Simulation summary

## amorphous oxide of In and Zn in the atomic ratio 5:1, O atom (bonded to 4 In; 3.90 Å from the defect) at interstitial H (charge +1; as a hydroxyl; nearest metals In at 2.7 Å, Zn at 2.7 Å, In at 2.8 Å, In at 2.9 Å and In at 3.2 Å)
LAK on r2SCAN geometries results
remark: such values missed their lab check; a learned potential made the glass; includes a lasting rearrangement of the glass
quadrupole coupling C_Q of ¹⁷O: -1.95 MHz

## an isolated pair of neutral Lu and Re atoms, lowest electronic state found, relative to the separate atoms
scalar-relativistic LDA results
remark: not checked against measurements
interaction energy (0.9 Å apart): 431.2 eV
interaction energy (1 Å apart): 252.0 eV

## layered hexagonal phase of GaN containing magnesium at 8.33% and zirconium at 8.33% of the cation sites, constrained to stay flat, 0% biaxial strain relative to the wurtzite phase's (0001) plane, one Ga₄₀Mg₄Zr₄N₄₈ SQS cell
r²SCAN results
remark: not checked against measurements
energy relative to the wurtzite film: 430.4 meV per formula unit

## AlMe2(OiPr) adsorbed on W(110), with half a layer of O in threefold hollows (2×1), molecular adsorption, coverage 0.88 nm⁻²
vdW-DF2 results
remark: at best metastable, as a reacted form is lower in r2SCAN+rVV10
shortest bond from adsorbate O to surface W: 2.17 Å

## H-terminated Si(100)-(2×1) (one H per dimer atom), band of the C-C stretch of CH3 bonded to C (the lower in wavenumber of 2 such; 2 modes per cell) at the reacting site after the step Si-H* + Ir(acac)3 → Si-Ir(acac)2* + Hacac, 1.2 nm² supercell
rev-vdW-DF2 results
remark: the product may have lower forms
harmonic wavenumber (intensity-weighted mean): 940 cm-1

## ZrSiO₄ in the amorphous state, reaction Si-O + H2 → Si-H + H-O of one molecule with one Si-O bond, one bond selected for low product energy, r = 1.67 Å, CN(attacked Si) = 4 O, CN(leaving O) = 1 Si + 2 Zr, angles to the bond at the leaving atom 98° and 105°
r2SCAN+rVV10 results
remark: a learned potential made the glass
zero-point correction to the energy of the molecule beside the bond before it reacts (relative to the free gas and the empty glass): 0.09 eV
zero-point correction to the transition-state energy (relative to the free gas and the empty glass): 0.14 eV
zero-point correction to the reaction energy (from the free gas and the empty glass): 0.25 eV

## Ge [Fd-3m], ordered alloy with Zn on 1 of 16 Ge sites, neutral Ge15Zn cell of symmetry F-43m, in tension along [111], other stresses relaxed
r²SCAN results
transverse strain (perpendicular to the load and to [1-10], at 15% tensile strain): -2.2 %
transverse strain (perpendicular to the load and to [1-10], at 17.5% tensile strain): -2.4 %
transverse strain (perpendicular to the load and to [1-10], at 20% tensile strain): -2.7 %
transverse strain (perpendicular to the load and to [1-10], at 22.5% tensile strain): -3.0 %

## hydroxylated anatase TiO₂(001) surface (4.7 terminal OH/nm²), surface Ti atom (bonded to 6 O; 1.5 Å below the adsorbate-free surface's top heavy atom) beside reacted NF3 (split into NO (with O from the slab, with no bond to the surface) and 3 × F (on Ti)), surface coverage 0.78 nm⁻²
r2SCAN ΔSCF on r2SCAN+rVV10 geometries results
remark: its lab check passed, but had no case like this; the real surface's full reconstruction is left out; other products may be lower; less sure for a transition metal in a compound
core-level Ti 2p3/2 binding-energy shift (relative to the substrate's own line): -0.05 eV
initial-state part of the Ti 2p3/2 shift (relative to the substrate's own line): -0.35 eV
final-state (screening) part of the Ti 2p3/2 shift (relative to the substrate's own line): 0.30 eV

## gaseous SnCl3(OEt), name: trichloro(ethoxo)tin
CCSD(T)//ωB97X-D3(BJ) results
remark: not checked against measurements
vertical ionization energy: 10.80 eV
vertical electron affinity: 0.81 eV
adiabatic electron affinity: 2.13 eV
anion vertical detachment energy: 3.44 eV

## substrate-free ZrO₂ film with a thickness of 8 cation layers, cut parallel to the (101) plane of the polar Pca21 crystal, polar axis [001], 37 Å² surface cell with 1 × (N substituted for O on the P+ surface, H⁺ adsorbed on the P− surface)
r2SCAN+rVV10 results
remark: not checked against measurements; the bare film is only metastable; sensitive to the arrangement of H
change in ionisation energy from the bare film (from the bulk band edge, mean of both faces): -0.54 eV

## iridium monosilicide (IrSi) [Pnma, No. 62], Ag interstitial (Agᵢ)
RPBE on r2SCAN geometries results
remark: not checked against measurements; it pushes an atom of Ir off its site
solution energy (against bulk Ag): 2.72 eV

## amorphous In-Ga-Zn oxide (In:Ga:Zn = 10:1:1), In atom (with a share of the trapped electrons; neighbours O at 2.14, 2.24, 2.24, 2.32 and 2.35 Å; nearest metal In at 2.93 Å; 2.67 Å from the defect) at interstitial H (charge -1; as a hydroxyl; nearest metals In at 2.5 Å, In at 2.7 Å, In at 2.8 Å, Ga at 2.8 Å and Ga at 2.9 Å)
r²SCAN results
remark: such values missed their lab check, which had only other elements; a learned potential made the glass; it may ionize in a larger cell; metals trap two of the electrons, and in HSE06 such forms are almost never as stable as charge +1
quadrupole coupling C_Q of ¹¹⁵In: -179 MHz
field-gradient asymmetry η: 0.56

## alpha-aluminum(III) oxide [R3̄c, No. 167], O-Y pair (Oᵢ–Y_Al), charge +2, spin 1, about C1 symmetry, nucleus: O with 3 Al at 1.88 to 2.00 Å and 1 O at 2.16 Å, with the most spin
r2SCAN on HSE06 geometries results
remark: in a test radical the isotropic part was over 25% off the all-electron value
isotropic ¹⁷O hyperfine coupling a: -43.0 MHz
axial ¹⁷O hyperfine coupling b (A∥ = a + 2b): -49.8 MHz

## monoclinic hafnium(IV) oxide, vacancy-W pair (V_Hf–W_Hf), charge -1, spin 1/2, about C1 symmetry, nucleus: Hf with 7 O at 2.04 to 2.26 Å, 4.28 Å from the atom with the most spin
DD-PBE0 on HSE06 geometries results
remark: this charge is never the stable one; the isotropic part lacks core polarization
isotropic ¹⁷⁷Hf hyperfine coupling a: 1.81 MHz
axial ¹⁷⁷Hf hyperfine coupling b (A∥ = a + 2b): 0.40 MHz

## bare Mo(110), N atom (bonded to 2 C and Si, and to Mo of the surface) of intact adsorbed SiH3(NEt2), coverage 0.89 per nm²
RPBE ΔSCF on r2SCAN+rVV10 geometries results
remark: not checked against measurements; at best metastable, as a reacted form is lower
core-level N 1s binding-energy shift (relative to N bonded to 2 C and Si in gaseous SiH3(NEt2), after adding the adsorbate-free surface's work function): -0.77 eV

## beta-trisilicon tetranitride [P6₃/m, No. 176], Hg replacing Si (Hg_Si), charge +1, spin 3/2, about C1 symmetry, nucleus: Hg with 4 N at 2.04 to 2.15 Å, part of the defect, 2.13 Å from the atom with the most spin
HSE results
remark: the ground state is unsure; the isotropic part lacks core polarization
isotropic ¹⁹⁹Hg hyperfine coupling a: -480 MHz
axial ¹⁹⁹Hg hyperfine coupling b (A∥ = a + 2b): 18.4 MHz

## 4H-carborundum, Si-Al pair (Si_C–Al_Si), on the quasi-cubic site of C and the quasi-cubic site of Si, net spin 1 μB at charge 0 and 0 μB at charge -1
r²SCAN results
remark: the pair isn't bound at some charges; such values missed their lab check
relaxation energy (charge 0, from the geometry of charge -1): 0.38 eV
Huang Rhys factor (charge 0, from the geometry of charge -1): 6.8
effective phonon energy (charge 0, along the 0/-1 configuration coordinate): 47 meV
relaxation energy (charge -1, from the geometry of charge 0): 0.41 eV
Huang Rhys factor (charge -1, from the geometry of charge 0): 6.8
effective phonon energy (charge -1, along the 0/-1 configuration coordinate): 54 meV

## reaction Ti(cyclo[CCHCHCHCH])(N(CH3)2)3* → Ti(N(CH3)2)3* + cyclo[CCHCHCHCH]* on Si/Ti-terminated C54-TiSi2(131) (axes a < b < c)
harmonic transition-state theory on RPBE//rev-vdW-DF2 results
remark: an adsorbate's ring lies on the surface, and has nearly left its metal; the barrier may be too low, as DFT didn't follow the whole path
log10 of the forward rate constant in s⁻¹ (200 °C): 8.2
log10 of the forward rate constant in s⁻¹ (300 °C): 9.2
log10 of the forward rate constant in s⁻¹ (400 °C): 9.9

## second Si–N cleavage intermediate of Si(NH₂)(OH)₂-NHSiH₃ (SiN_x cluster model) in water with H₂PO₄⁻ as the attacking species, 3 further explicit waters, etchant at 1 mol/L, associative path; at this point: adduct
ωB97M-V/SMD//B3LYP-D4 results
Si-N Wiberg bond order (bond to the leaving group): 0.43
intrinsic atomic orbital charge on the central Si: 1.85 e
intrinsic atomic orbital charge on the leaving N: -0.95 e

## single Ge adatom on clean InP(110)
transition-state theory on rev-vdW-DF2 with r2SCAN+rVV10's prefactor results
remark: the same calculation in r2SCAN+rVV10 missed its lab check on barriers; a lower route may have been missed
rate per path of hopping in the easiest direction (25 °C): 1.4e+06 s⁻¹
rate per path of hopping in the easiest direction (100 °C): 2.6e+07 s⁻¹
rate per path of hopping in the easiest direction (250 °C): 7.3e+08 s⁻¹
rate per path of hopping in the easiest direction (400 °C): 4.6e+09 s⁻¹

## hexagonal lanthanum sesquioxide, C replacing O (C_O), total magnetization (μB): 1 for q = +5, 0 for q = +4, metastable minimum for q = +4
DD-r2SCAN results
remark: one charge is never the lowest (negative U); an unsure charge correction; the host also self-traps holes; such values missed their lab check
vertical emission energy if radiative (hole capture at charge +4): 1.29 eV
vertical photoionization energy (hole release from charge +5): 4.52 eV

## *SiCl₂F₂ → *SiClF₂ + *Cl on the Co/Si-terminated CoSi₂(110) facet
RPBE//rev-vdW-DF2 results
remark: the reactant is unbound in this method, so this means little
activation barrier from the adsorbed reactant: 0.90 eV

## F-terminated bixbyite In₂O₃(111) (3.4 F nm⁻²), reaction In* + 3 F* + 3 H2O(g) → In vacancy + In(OH)3(g) + 3 HF(g) at a top In atom (originally bonded to 3 O and 3 F), surface unit cell of 1.78 nm²
rev-vdW-DF2//r2SCAN+rVV10 results
remark: r2SCAN+rVV10 missed its lab check on which materials etch
overall reaction energy per atom removed: 6.32 eV

## an extra K atom in amorphous HfAl2O5, charge +1, mean over cells
HSE06 on r2SCAN geometries results
remark: not checked against measurements; a learned potential made the glass; the glass settles at the lowest site, which raises the barrier; a lower path may be missing
barrier to migrate 10 Å from its lowest site: 3.55 eV

## gaseous MgH(OH), name: hydrido(hydroxo)magnesium
binary-encounter-Bethe (BEB) theory on G0W0 levels//ωB97X-D3(BJ) results
remark: not checked against measurements
electron energy at the peak of the ionization cross section: 65 eV

## aqueous cleavage of the Si-H bond of Si-H at a corner of a ten-atom cage cut from silicon and capped with H, as on a (111) face (a cluster model of silicon) by F⁻ with NH4⁺, associative reaction path, 1 M etchant as a preformed complex, 3 added explicit waters
r2SCAN-D4/SMD//B3LYP-D4 results
remark: this method missed its lab check; the change with temperature is unreliable
log10 of the Eyring rate per bond in s⁻¹ (80 °C, 1 mol/L of preassociated etchant): -6.2

## rhodium monosilicide (RhSi) [Pnma, No. 62], K replacing Rh (K_Rh)
PBEsol on r2SCAN geometries results
remark: not checked against measurements
solution energy (against bulk K and bulk Rh): 6.10 eV

## Br-covered Si(001)-2×1, neutral Sn atom on Si's site, 2.36 nm² cell
r2SCAN+rVV10 results
remark: this method missed its lab check
segregation energy from the ninth atomic layer to the sixth atomic layer (negative if favourable): -0.01 eV

## clean zincblende ZnS(110), etch step CHF3(g) → CHF2 (on 1 S) + F (on 1 Zn) (CHF3 breaking its C-F bond), surface unit cell of 1.22 nm²
HSE06-D3(BJ)//r2SCAN+rVV10 results
remark: not checked against measurements
adsorption energy before reaction (negative if bound): -0.29 eV
reaction energy (from the separated reactants to the product): 0.49 eV

## gas-phase abstraction MoO2(acac)2 + CH3 → MoO2(CH3C(O)CHC(CH2)O)(acac) + CH4, acac: acetylacetonate
ωB97X-D3(BJ) results
Hirshfeld charge on the Mo in the first product: 0.92 e
C-H distance (new bond in the second product): 1.10 Å
C-H Mayer bond order (new bond in the second product): 1.00
Hirshfeld charge on the C in the second product: -0.17 e

## BPSG with an atomic ratio B:P:Si = 3:2:14 (modeled as Si₂₈B₆P₄O₇₅), reaction Si-O + HBr → Si-Br + H-O of one molecule with one Si-O bond, before the molecule arrives, at one 1.62 Å bond selected for its low-energy transition state, attacked Si coordinated to 4 O, leaving O to 2 Si at 137° to that bond
r2SCAN+rVV10 results
remark: the glass is a bond-switching model
Bader charge of the attacked Si: 3.27 e
Bader charge of the leaving O: -1.63 e

## amorphous oxide of In and Zn in the atomic ratio 1:5, O atom (neighbours Zn at 2.00 Å (which has 5 O), Zn at 2.01 Å (4 O), Zn at 2.11 Å (5 O), Zn at 2.12 Å (4 O), In at 2.24 Å (6 O); 3.9 Å from the defect) at interstitial H (charge -1; as H on metal; nearest metals Zn at 1.6 Å, Zn at 1.7 Å, Zn at 2.9 Å, Zn at 3.2 Å and Zn at 3.2 Å)
HSE06 ΔSCF on r2SCAN geometries results
remark: not checked against measurements; a learned potential made the glass; usually not the lowest form at this charge; includes a lasting rearrangement of the glass; without the cell's charged background, about 0.2 eV higher per unit of positive charge
core-level O 1s binding-energy shift (relative to its element's mean in the defect-free film): -0.17 eV